Computed values

Within transition-state theory on r2SCAN+rVV10, the reaction Si-Si + H2 → Si-H + H-Si of one molecule with one Si-Si bond in hydrogenated amorphous silicon carbide (SiC:H) with 42% H (modelled as Si40C44H60) (at one 2.41 Å bond picked as typical, with the attacked Si bonded to 3 C and 1 Si, and the leaving Si to 3 C and 1 Si at angles of 100°, 104° and 118° to the bond) (remark: not checked against measurements; the glass is a bond-switching model; other bonds change too; the highest of 4 saddles; the search may have missed a lower form; no tunnelling or back reaction) is found to have a log10 of the number of reactions per bond per second at 400 °C when equilibrated with the gas at 1 bar of -23.9 and a log10 of the number of reactions per bond per second at 900 °C when equilibrated with the gas at 1 bar of -11.0.
Within optB88-vdW//rev-vdW-DF2, the splitting of adsorbed H2 into 2 adsorbed hydrogen atoms on the molybdenum (110) surface carrying 2.9 (CH3)3CN species per square nanometer (1.75 nm² cell) (remark: the same calculation in rev-vdW-DF2 missed its lab check on clean surfaces' barriers; an adsorbed state may be short-lived; it may split as it lands) is found to have an energy barrier for the surface reaction from the adsorbed initial state of 0.08 eV.
Within DFT-r2SCAN, vacancy-mediated W diffusion in orthorhombic molybdenum hemicarbide (No. 60) (on Mo's site, paired with a vacancy of Mo, axes a < c < b) (remark: not checked against measurements) is found to have a solute–vacancy binding energy (positive = attractive) of 0.05 eV.
Within rev-vdW-DF2, CH3CH2CH2CH3 on the silicon-terminated (021) surface of C49-phase TiSi2 (lattice parameters a < c < b) is found to have an internal C-C bond length of the adsorbate of 1.53 Å.
Within DFT-r2SCAN, V_Si–F_O in quartz (silicon(IV) oxide) (No. 154) (charge -1, atom: O with 1 O at 1.48 Å and 1 Si at 1.69 Å, 1.2 Å from the defect) is found to have a QTAIM atomic charge of O in the ground state of -0.76 e.
An O atom (bonded to 2 In and 2 Zn; 2.49 Å from the defect) at interstitial H (charge -1; as H on metal; nearest metals Zn at 1.7 Å, In at 1.9 Å, In at 2.6 Å, Zn at 2.7 Å and In at 3.0 Å) in amorphous phase of In-Ga-Zn-O with 2:1:1 cation stoichiometry was studied in DFT-r2SCAN (remark: not checked against measurements; a learned potential made the glass; usually not the lowest form at this charge; without the cell's charged background, about 0.2 eV higher per unit of positive charge; with the core hole its sign may differ), where its O 1s binding energy shift without final-state effects, relative to the O average in the defect-free film equals -0.59 eV and its initial-state oxygen 1s core-electron binding energy minus that of the same atom without the defect equals -0.40 eV.
Within DFT-r2SCAN, interstitial B in α-quartz GeO2 (P3121) (remark: the guest may have taken a host atom's site) is found to have a net atomic charge of B from Bader analysis, defect charge state +1 of 2.44 e.
the surface reaction WCl6* + Si* ⟶ WCl5* + SiCl* on the W(110) slab was studied in harmonic transition-state theory on r2SCAN+rVV10//rev-vdW-DF2 (remark: the same calculation in rev-vdW-DF2 missed its lab check on barriers; the path may rise further; only an estimate, as no saddle converged), where its log10 of the site-normalized forward rate constant in s⁻¹ at unit coverages, 200 °C equals 11.0, its log10 of the site-normalized forward rate constant in s⁻¹ at unit coverages, 300 °C equals 11.2, its log10 of the site-normalized forward rate constant in s⁻¹ at unit coverages, 400 °C equals 11.3 and its log₁₀(k_−1/s⁻¹), reverse step, per site with θ = 1 for each reacting adsorbate, T = 300 °C equals -17.8.
Within harmonic transition-state theory on r2SCAN+rVV10//rev-vdW-DF2, protonation of adsorbed acac by N2H4* to form Hacac* and NH2NH* on Ru(0001) (Hacac: acetylacetone (enol), acac: acetylacetonate) (remark: the same calculation in rev-vdW-DF2 missed its lab check on barriers; close to its periodic image, so may depend on the cell's size) is found to have a log₁₀(k_−1/s⁻¹), reverse step, per site with θ = 1 for each reacting adsorbate, T = 300 °C of 10.3.
A free-standing 0.69 nm thick (110) film of cubic platinum (No. 225) (5 atomic layers) was studied in RPBE on rescaled PBEsol geometries (remark: not checked against measurements), where its energy per atom relative to the bulk crystal at 0 K equals 0.446 eV per atom and its surface excess energy based on nominal area at 0 K equals 1.59 J/m^2.
CpH adsorbed on Si-terminated TaSi2(10-12) was studied in optB88-vdW//rev-vdW-DF2 (remark: the same calculation in rev-vdW-DF2 missed its lab check), where its binding energy to the surface (negative if bound) equals -1.24 eV and its formation energy relative to CH4(g) and H2(g) equals 4.74 eV.
Within transition-state theory on r2SCAN+rVV10, MoO2Cl2 adsorbed on a full inhibitor layer of acetic acid (bound by AcOH + OH* → C2H3O2* + H2O; 6.7 per nm²) on amorphous HfO2 film surface with an areal OH density of 6.7/nm² (1.19 nm² cell, gas at 10 Pa) (remark: not checked against measurements; one patch of a glass that a learned potential made; with estimated vibrations) is found to have a lg θ_eq for molecular adsorption at 400 °C, with no reactions considered of -6.0.